{"compound": "TiSnSSe₃", "system": "ultrathin sheet, -2% uniaxial strain along a shortest lattice vector", "method": "DFT-PBE", "uniaxial membrane stress (negative in compression) [N/m]": -0.465}
{"compound": "SnCuO₂", "system": "ultrathin sheet, +1.2% uniaxial strain in its plane, at right angles to a shortest lattice vector", "method": "PBE+D3(BJ)", "uniaxial membrane stress (negative in compression) [N/m]": 0.646}